Computed values

C24H28B2CaN16O2 [P-1], (1-11) surface, ending in H (out of CH2) over CN (out of C2H2N), H, C2H2N, CH2 (out of C2H2N), H, C2N, H, CH (out of CH2) and HO, from the bulk band edges by r2SCAN+rVV10 → ionization energy 6.62 eV
(001)-oriented LiReO4 surface [P-1, no. 2], outermost layer 3 O, subsurface Li, from the bulk band edges by HSE → ionization energy 9.41 eV
(010)-oriented Na2UO4 surface [Pbam, no. 55], outermost layer NaO, subsurface O, from the bulk band edges by r²SCAN → ionization energy 5.25 eV
(112)-oriented stannite-type Cu2CoSnSe4 surface, outermost layer 0.5 Se (out of 3 Se), subsurface Cu2CoSn, from the bulk band edges by HSE → ionization energy 5.26 eV
Fe2TiSi [Fm-3m], (111) surface, ending in Ti over Fe, from the bulk band edges by r²SCAN → ionization energy 3.28 eV
cristobalite-like GeSe2 [I-42d], (101) surface, ending in half a plane of Se over Se and Ge, from the bulk band edges by HSE → ionization energy 6.29 eV
HgZn3Se4 [Pmn21], (100) surface, ending in Se over 2 Zn, from the bulk band edges by r2SCAN+rVV10 → ionization energy 5.77 eV
(100)-oriented SnGe2O6 surface [C2/c, no. 15], outermost layer O, subsurface O and Ge, from the bulk band edges by HSE → ionization energy 8.95 eV
(100)-oriented Zn2GeAs4 surface [Pnma, no. 62], outermost layer As, subsurface Zn2GeAs, from the bulk band edges by HSE → ionization energy 5.18 eV
(100)-oriented TlBi2Cl7 surface [P-1, no. 2], outermost layer Cl, subsurface Tl and Cl, from the bulk band edges by r2SCAN+rVV10 → ionization energy 7.05 eV
(100)-oriented La3VO6 surface [Cmc21, no. 36], outermost layer half a layer of O, subsurface La, half a layer of O and LaVO2, from the bulk band edges by HSE → ionization energy 3.62 eV
(100)-oriented SrAg2SiSe2S2 surface [C2, no. 5], outermost layer Ag, subsurface SeS, from the bulk band edges by r²SCAN → ionization energy 4.58 eV